Calculated properties

r²SCAN+rVV10 run on Ge(110) covered by 1 ML F (one per top Ge atom), etch step (*Ge)GeF3 + Cl2(g) → *GeCl + GeClF3(g) (Cl2 breaking the last Ge-Ge back bond; once the site has reacted with 2 F2), surface unit cell of 1.36 nm² finished: d(Ge–Cl) of the new bond in the product = 2.21 angstrom